Computed values

r2SCAN run on V2W5 (C2/m), (001) surface, 6.9 Å film finished: calculated band-gap energy = 0.00 eV
r2SCAN+SOC run on Ir3Ru3V2 (Pm), neutral vanadium-on-Ru antisite defect (site 1 of 3), 32-atom host supercell finished: DOS near EF (about ±0.4 eV) = 0.865 states/eV per atom